DFT results

| Compound | Symmetry | System | Functional | Remark | ⁶⁹Ga principal hyperfine coupling constant (smallest in magnitude) [MHz] | ⁶⁹Ga principal hyperfine coupling constant (second largest in magnitude) [MHz] | Gallium-69 hyperfine parameter along the principal axis of strongest coupling [MHz] |
|---|---|---|---|---|---|---|---|
| GaN | - | F–Fe complex ($\mathrm{F_{i}}$–$\mathrm{Fe_{Ga}}$), charge -1, spin 5/2, about Cs symmetry, nucleus: Ga with 4 N at 1.91 to 1.95 Å, 3.2 Å from the atom with the most spin, mean of 2 alike | HSE | the isotropic part lacks core polarization | 2.59 | 3.51 | 5.34 |
| beta-Ga$_{2}$O$_{3}$ | C2/m | Zn–Zn complex ($\mathrm{Zn_{Ga}}$–$\mathrm{Zn_{Ga}}$), charge -1, spin 1/2, on the Ga site with 4 O at a mean 1.84 Å and the Ga site with 4 O at a mean 1.84 Å, about Cs symmetry, nucleus: Ga with 4 O at 1.83 to 1.87 Å, 3.55 Å from the atom with the most spin, mean of 2 alike | HSE | the isotropic part lacks core polarization | -2.37 | -3.72 | -3.75 |